First-principles data

compound  case  functional  remark  shortest bond length Mg-O [Å]  longest bond length Mg-O [Å]
clean MgO(100) slab  surface Mg atom (bonded to 5 O; 2.2 Å below the adsorbate-free surface's top heavy atom) beside intact adsorbed SiHCl3, surface concentration Γ = 0.71 nm⁻²  r2SCAN+rVV10  a bond of the surface opens  2.02  2.07